First-principles data

[PBEsol] RuSi (space group Pm-3m), constant hydrostatic P = −2 GPa, (110)[001] shear, other σij relaxed, stress and strain referenced to the state under P alone: true shear stress (at 1.4% shear strain) = 1.04 GPa, true shear stress (at 3.5% shear strain) = 2.82 GPa, true shear stress (at 7% shear strain) = 6.12 GPa, true shear stress (at 10.5% shear strain) = 9.38 GPa